Simulation summary

Cd1 F4 Ra1 (Cmc2₁) / r²SCAN / number of electrons in occupied 4d states per Cd atom: 9.9 / occupied Cd 4d band center relative to the valence band maximum: -4.96 eV / number of electrons in occupied 2p states per F atom: 5.8 / occupied F 2p band center relative to the valence band maximum: -1.63 eV
Cr1 Hf1 K1 S4 (Pm) / r²SCAN / E_coh with spin-orbit coupling: 4.70 eV atom⁻¹
C2 Sb3 Sc6 (I4/mmm) / r²SCAN / partial DOS of Sc 3d states at EF per eV and Sc atom: 0.54 / partial DOS of C 2p states at EF per eV and C atom: 0.077 / partial DOS of Sb 5s states at EF per eV and Sb atom: 0.005 / partial DOS of Sb 5p states at EF per eV and Sb atom: 0.083
Au1 B2 Hf2 (Cmmm) / r²SCAN / Fermi-level density of states: 0.37 per eV per atom
Ag2 Cu1 Zn1 (P4mm) / r²SCAN / average interband contribution to Im(ε) in the 800–2500 nm range: 19
K3 O7 Sc1 Si2 (P6₃/mmc) / r²SCAN / elastic constant C11: 189 GPa / elastic constant C12: 59.1 GPa / elastic constant C13: 49.9 GPa / elastic constant C33: 224 GPa / elastic constant C44: 45.9 GPa
Mg2Ru12P7 (P-6) / r²SCAN / ρ × λ (worst axis): 82.0 ×10⁻¹⁶ Ω m²
O12 Tm5 V2 (C2/m) / r²SCAN+U shifted to the HSE06 gap (remark: 4f levels left out) / RI (long-wavelength limit): 2.26 / optical permittivity ε_opt: 5.11 / long-wavelength refractive-index anisotropy: 0.330 / refractive-index anisotropy at 589 nm: 2.201 / lowest photon energy with direct absorption coefficient α_dir ≥ 1 μm⁻¹: 1.97 eV / calculated absorption onset relative to the band gap: 0.02 eV
Ba2 La1 S4 Sr1 (P2/m) / r²SCAN+rVV10 / real relative permittivity (n² − k²) at 633 nm: 2.2 / imaginary dielectric function ε2(633 nm): 0.69
Nb2SiSe4 (P21/c) / HSE06 / calculated E_gap: 0.5 eV
Ge7 Re4 (P4̄c2) / r²SCAN / electron effective mass m*: 1.70 m_0
Cl10 K4 Mn3 (I4/mmm) / r²SCAN+U+rVV10 / antiferromagnetic-to-paramagnetic transition temperature: 83 K / mean-field estimate of the ordering temperature: 151 K / Curie–Weiss temperature: -179 K / width of the magnon spectrum: 17 meV / maximum magnon velocity v_max: 7.2 km s⁻¹